First-principles data

Compound; Space group; Method; Remark; Mixing energy relative to SnO₂ and HfO₂ in the P42/mnm structure [meV per atom]
HfSnO4; I41md; r2SCAN+rVV10; doubtful: it includes the strain energy of another functional's geometry; 28.85